Computed values

thermal ALD of rhodium on Rh(100) with [RhCl(CO)2]2 as the precursor and CH3OH as the co-reactant, doses: 10 Pa for 2 s then 100 Pa for 10 s, with 5 s purges
functional: a mean-field microkinetic model on optB88-vdW//rev-vdW-DF2 (worse than guessing on published processes)
remark: this model missed its lab check; the model has no sink for the precursor's carbon, so any that stays limits growth; unlimited, CVD-like growth from an endless supply of gas
net GPC (Rh, 200 °C): 0.50 atoms/nm²
net GPC (Rh, 300 °C): 63 atoms/nm²